DFT results

La2CoZn4 (space group P4/nmm) | DFT (r2SCAN) | magnetic moment: 0.00 Bohr magnetons per atom
LiMn2Pd3 (space group #51) | DFT (r2SCAN) | density: 8.41 g cm⁻³ | decomposition energy ΔEd (compound minus competing phases): 1 meV atom⁻¹ | atomization energy per atom: 3.89 eV/atom | Fermi-level density of states: 0.25 per eV per atom
TcAs4 (space group #9) | an optimally tuned hybrid (PBE-based) | SR exact-exchange weight from optimal tuning: 3.1 % | spread of the Wannier function used for tuning: 3.13 Å²
BaMnCrO6 (space group #164) | r2SCAN+U (remark: the magnetic order is undecided) | magnetic moment: 0.33 Bohr magnetons per atom
CaCuGe3 (space group #65) | DFT (r2SCAN) | volume per atom: 19.2 Å^3/atom
Ga(CO3)F (space group P21/c) | r2SCAN+rVV10 | volume per atom: 11.6 Å^3/atom
CuAlTe2 (space group I-42d), (110) surface | DFT (r2SCAN) | surface formation energy: 0.39 J m⁻²
AgSbTe (space group #164) | r2SCAN+rVV10 | magnetic moment: 0.00 Bohr magnetons per atom